Calculations on the O_{i} defect in alpha-quartz silica [P3221] (charge +1, spin 1/2, about C1 symmetry, nucleus: O with 1 O at 1.31 Å and 1 Si at 1.78 Å, with the most spin) with r2SCAN on HSE06 geometries yield a CQ(¹⁷O) of -13.9 MHz and a Voronoi spin population of the atom of 0.455 electrons. Calculations on Ti at the Σ5 (001) twist grain boundary in bcc Mo (substituting for Mo, 2.01 solute atoms per nm²) with PBEsol + Landauer transport (remark: the same calculation in r2SCAN missed its lab check on pure metals' clean boundaries; the solute hardly binds there; the solute's site lies off the boundary plane; may not be converged) yield a ΔRA relative to the clean boundary of 0.060 fΩ m², an ASR (area-specific resistance) of 1.13 fΩ m², an average probability of electron reflection of 58.9 % and an area-normalized Landauer conductance of 0.5232 ×10¹⁵ S/m². Calculations on antiperovskite Sc3PbB (r2SCAN lattice parameters and atomic positions) with r2SCAN + Boltzmann transport with a constant mean free path (remark: not checked against measurements) yield a transverse orbital magnetoresistance ratio averaged over three axes for field times mean free path of 100 T nm of 8.0 %, a transverse orbital magnetoresistance ratio averaged over three axes for field times mean free path of 1000 T nm of 160 %, a longitudinal orbital MR ratio [ρ(B) − ρ(0)]/ρ(0) at Bℓ = 100 T nm, three-axis mean of 4.4 % and a longitudinal orbital MR ratio [ρ(B) − ρ(0)]/ρ(0) at Bℓ = 1000 T nm, three-axis mean of 42 %. With DFT-PBEsol, we obtain for wurtzite-type AlN with calcium substituted on 16.7% and titanium on 16.7% of the cation sites ((0001) film, -2% epitaxial strain, one Al32Ca8Ti8N48 SQS supercell) (remark: not checked against measurements) a stiffened longitudinal acoustic velocity along c of 9.02 km/s. Calculations on rhombohedral Na2Li5Sn4 [R-3m] (r2SCAN lattice parameters and atomic positions) with r2SCAN + spin-orbit coupling + Boltzmann transport with a constant relaxation time (remark: the same calculation in r2SCAN missed its lab check on Hall coefficients for a constant mean free path; so anisotropic that a polycrystal's value can lie far from the mean; numerically unsure, as it hardly conducts in one direction) yield an ordinary low-field Hall coefficient RH for B ∥ a at 295 K (negative for electrons) of -1.16 ×10⁻¹⁰ m³/C, a low-field ordinary RH (295 K, H ∥ c) of -2.09 ×10⁻¹⁰ m³/C and an ordinary Hall effect (OHE) coefficient averaged over orientations at 295 K (weak field, negative for electrons) of -1.47 ×10⁻¹⁰ m³/C. Calculations on a surface Co atom (bonded to 9 Co, and to S of the adsorbate; level with the adsorbate-free surface's top heavy atom) beside reacted thiophene (rearranged) on bare Co(0001) slab (adsorption density 1.19 nm⁻²) with RPBE ΔSCF on r2SCAN+rVV10 geometries (remark: its lab check passed, but had no case like this; other products may be lower; about the mean of a spin-split line) yield a Co 2p3/2 chemical shift referenced to the substrate's own Co 2p3/2 line of -0.05 eV. With DFT (r2SCAN), we obtain for the Rh_{Al} defect in α-alumina [R-3c] (spin state with total moment 2 μB for defect charge +2 and 1 μB for defect charge +1) (remark: this method missed its lab check) a double donor level (2+/+) above Ev of 0.01 eV and a double donor level (2+/+) below Ec of 7.14 eV. With r2SCAN-D4//ωB97X-D3(BJ), we obtain for the gas-phase ion-pair formation e⁻ + InBr3(SMe2) → InBr3⁻ + Me2S⁺ + e⁻ (remark: not checked against measurements) a thermodynamic energy threshold E_thr at 0 K of 6.95 eV. Calculations on a Pt atom (bonded to 1 O at 2.12 Å and 9 Pt at 2.74 to 2.86 Å; in the electrode's outer plane) in a stack of monoclinic HfO2(010) between Pt(111) electrodes with DFT (r2SCAN) (remark: one small model of the interface) yield a topological (Bader) charge of Pt in the ground state of 0.12 e. Calculations on boron at the coincidence-lattice interface between the (110) face of Mo and the (001) face of TiN (1 solute per 0.84 nm², 12:10 surface unit cell match, twist angle 26.2°, TiN strain -1.9% and -4.1%) with DFT-PBEsol (remark: the same calculation in r2SCAN missed its lab check; an idealized interface, with no sites tried inside the TiN; the fracture surfaces are metastable) yield an effect of solute on work of separation, per solute atom, Rice-Wang (positive = cohesion-enhancing, negative = embrittling), Mo-side fracture surface carrying the solute of 1.17 eV. Calculations on the band of the rock of NH2 bonded to Si (4 modes per cell) at the reacting site before the step N-H* + Hf(MeCp)2Me(OMe) → N-Hf(MeCp)2(OMe)* + CH4 on β-Si3N4(0001) covered with NH2 (6.0 nm⁻²) and NH (6.0 nm⁻²) (supercell cross-section 1.5 nm²) with rev-vdW-DF2 (remark: such values missed their lab check in r2SCAN+rVV10) yield an intensity-weighted mean harmonic frequency of 857 cm^-1. Calculations on the surface reaction Ta(CH3)3Cl2* + SiI3* ⟶ Ta(CH3)3Cl* + SiClI3* on the Si-terminated TaSi2(10-12) slab with harmonic transition-state theory on optB88-vdW//rev-vdW-DF2 (remark: the same calculation in rev-vdW-DF2 missed its lab check on barriers) yield a log10 k_fwd (s⁻¹ per site, unit coverages) at 200 °C of -6.7, a log10 k_fwd (s⁻¹ per site, unit coverages) at 300 °C of -3.2, a log10 k_fwd (s⁻¹ per site, unit coverages) at 400 °C of -0.7 and a lg(k_rev/s⁻¹) at 300 °C, site-normalised, unit coverages of 5.0. With ωB97M-V/SMD//B3LYP-D4, we obtain for the second transition state in the aqueous cleavage of the In-N bond of [In(OH)3-NH2]⁻ (a cluster model of InN in an alkali) by HCl (3 further explicit waters, etchant at 1 mol/L, its parts already together, a path on which the metal first binds the new group; at this point: In-N breaks) a Wiberg bond order between the central In and the leaving N of 0.08, an intrinsic atomic orbital (IAO) charge on the In center of 1.44 e and a leaving N atom charge (IAO) of -0.84 e. With r2SCAN+rVV10, we obtain for an M-phase (P21/c) ZrO2 (100) film with 7 layers of metal ions and vacuum on both sides (pristine surface) (remark: not checked against measurements) an average nearest-neighbour bond length in cation plane 7 starting from the higher-vacuum-level face of 2.055 Å. Calculations on an I atom (in HHfI2O; bonded to Hf) of the adsorbed product of the step O-HfI3* + H2O → O-HfI2(OH)* + HI (earlier: HfI4 binds at O-H and loses I as HI) on hydroxylated monoclinic HfO2(-111) surface (2.3 terminal OH/nm², 2.3 bridging OH/nm²) (adsorption density 0.76 nm⁻²) with r2SCAN ΔSCF on r2SCAN+rVV10 geometries (remark: its lab check passed, but had no case like this; the product may have lower forms) yield an I 3d5/2 binding energy (referenced to the vacuum level of the adsorbate-free surface, calibrated to one measured line) of 624.36 eV. Calculations on the gas-phase dissociation TaI5⁻ → TaI4⁻ + I with ωB97M-V//ωB97X-D3(BJ) (remark: not checked against measurements; unsure, as CCSD(T) disagrees) yield a dissociation energy D_0 of 2.40 eV. With RPBE//r2SCAN+rVV10, we obtain for the reaction H2O(g) → O(surface) + H2(g) on initially bare Al(110), after adsorbing 4.4 O per nm² (0.90 nm² cell) (remark: r2SCAN+rVV10 missed its lab check; a rebuilt layer, which a real surface needn't reach) a cumulative average reaction energy up to this coverage, starting from zero of -1.58 eV. Calculations on a surface Si atom (bonded to 3 Si, and to Br of the adsorbate; 0.3 Å below the adsorbate-free surface's top heavy atom) beside reacted SiBr4 (split into Br3Si (on Si) and Br (on Si)) on pristine p(2×2)-reconstructed Si(100) with buckled dimers (adsorption density 0.85 nm⁻²) with r2SCAN on r2SCAN+rVV10 geometries (remark: other products may be lower) yield a Q_Bader of Si (ground state) of 0.48 e and an atoms-in-molecules (AIM) charge on Si with the core vacancy present and its charge counted of -0.70 e. With RPBE//r2SCAN+rVV10, we obtain for the reaction AsH3(g) → AsH2* + H* (dissociative adsorption; AsH2 goes to the Si atom and H to the P atom) at the two atoms of one dimer (bare Si and bare P) on clean silicon (001) surface with a 2×1 reconstruction (periodic surface cell, 2.36 nm²) (remark: r2SCAN+rVV10 missed its lab check on barriers) a transition state energy with respect to the isolated reactants of 0.48 eV and an Ea,rev of 1.60 eV. With optB88-vdW//rev-vdW-DF2, we obtain for the reaction Ni(dmap)2* + O* → Ni(CH3N(CH3)CH2C(CH3)O)(dmap)* + OH* on Ni(111) (dmap: 1-dimethylamino-2-propoxide) (remark: this method puts whole depositions too far uphill) a ΔEr (each adsorbed species calculated separately) of 0.09 eV. With DFT (r2SCAN), we obtain for a Ga atom (bonded to 4 O; 3.66 Å from the defect) at an O vacancy holding one H (charge -1; as H on metal; the missing O was bonded to 3 Ga; nearest metals Ga at 1.5 Å, Ga at 1.7 Å, Ga at 2.2 Å, Ga at 2.9 Å and Ga at 3.4 Å) in amorphous Ga2O3 (remark: such values missed their lab check; a learned potential made the glass; metals trap two of the electrons, and in HSE06 such forms are almost never as stable as charge +1; includes a lasting rearrangement of the glass) a NQCC C_Q for Ga-71 of -11.5 MHz and a ηQ of 0.67. Calculations on the reaction Ni(dmap)2(g) + 2 SiH3Cl(g) → NiSi2(s) + 2 CH3N(CH3)CH2C(CH3)O(g) + 3 H2(g) + 2 HCl(g) (dmap: 1-dimethylamino-2-propoxide) with optB88-vdW//rev-vdW-DF2 (remark: this method missed its lab check, putting depositions too far uphill) yield a ΔE_elec of reaction of 1.58 eV, a ΔrG at 200 °C, pi = 1 bar for every gas of -1.72 eV, a ΔrG at 300 °C, pi = 1 bar for every gas of -2.31 eV and a ΔrG at 400 °C, pi = 1 bar for every gas of -2.92 eV. Calculations on a shorted FeCAP made of (111)-oriented Pca21 Hf0.5Zr0.5O2 and Ru(0001) electrodes (6 cation planes thick, ordered alloy, hcp Ru strained to fit the film, abrupt single-domain model, polarization counted from cubic fluorite, with 1/4 O removed for each outermost cation at its top interface, polarized toward the top interface) with TASK on r2SCAN+rVV10 geometries (remark: not checked against measurements) yield an out-of-plane electric field in the film (negative when opposite to the polarization) of 0.4 MV/cm. Calculations on CH3C(CH3)CH3* → CH3C(CH2)CH3* + H* on the Si-terminated tetragonal WSi2(112) surface with optB88-vdW//rev-vdW-DF2 (remark: not checked against measurements) yield a ΔEr (each adsorbed species calculated separately) of 0.28 eV.